[HISS] C6MoNb2Ta9 (P3m1, #156), long dopant–dopant distance: near-Fermi-level density of states (DOS, window half-width ≈ 0.4 eV) = 0.255 states/eV per atom
[hybrid DFT (HSE06)] Nb2WCrC2 (P4mm), neutral W vacancy, 24-atom cell: near-Fermi-level density of states (DOS, window half-width ≈ 0.4 eV) = 0.343 states/eV per atom
[DFT-PBEsol] AgGaSc (P31m, #157): near-Fermi-level density of states (DOS, window half-width ≈ 0.4 eV) = 0.494 states/eV per atom
[DFT (LDA)] Al4Pt2Ru (R-3m, #166), Co replacing Pt, substituted fraction x = 1/8: near-Fermi-level density of states (DOS, window half-width ≈ 0.4 eV) = 0.382 states/eV per atom
[WC] MoNbZr (Imma, #74): near-Fermi-level density of states (DOS, window half-width ≈ 0.4 eV) = 1.094 states/eV per atom
[rVV10] NbSnTaTe6 (Cm, #8): near-Fermi-level density of states (DOS, window half-width ≈ 0.4 eV) = 0.562 states/eV per atom, G_Hill = 15.97 GPa, Hill Young's modulus E_H = 41.30 GPa, highest Γ-point phonon frequency of the simulation cell = 216.7 cm^-1, ΔE_mix vs. C2/m Ta2SnTe6 and C2/m Nb2SnTe6 = -0.476 meV per atom, VRH Poisson's ratio = 0.293
[r²SCAN+SOC] MgPd5Te (P4/mmm): near-Fermi-level density of states (DOS, window half-width ≈ 0.4 eV) = 0.290 states/eV per atom
[DFT (r2SCAN)] La2PtNi3As4 (C222), Ag substituting for Ni (5-fold site), 1 in 9: near-Fermi-level density of states (DOS, window half-width ≈ 0.4 eV) = 0.437 states/eV per atom